Simulation summary

With r2SCAN-D4//ωB97X-D3(BJ), we obtain for gaseous NiO(OH)⁺ (quintet, cation of: hydroxooxonickel) (remark: the singlet is spin-contaminated, so the true gap may differ much; a ground state's spin is unsure) a spin-splitting energy E_singlet − E_quintet (no ZPE) of 0.23 eV. Calculations on gaseous MoCpH2⁻ (quintet, anion of: (cyclopentadienyl)dihydridomolybdenum) with r2SCAN-D4//ωB97X-D3(BJ) (remark: the singlet is spin-contaminated, so the true gap may differ much) yield a spin-splitting energy E_singlet − E_quintet (no ZPE) of 0.45 eV. Calculations on gaseous Mo(allyl)(CO)⁺ (quintet, cation of: (allyl)(carbonyl)molybdenum) with ωB97M-V//ωB97X-D3(BJ) (remark: the singlet is spin-contaminated, so the true gap may differ much; a ground state's spin is unsure) yield a spin-splitting energy E_singlet − E_quintet (no ZPE) of 0.40 eV. With r2SCAN-D4//ωB97X-D3(BJ), we obtain for gaseous Cr(PF3)3 (name: tris(trifluorophosphine)chromium) (remark: a ground state's spin is unsure) a spin-splitting energy E_singlet − E_quintet (no ZPE) of -0.01 eV.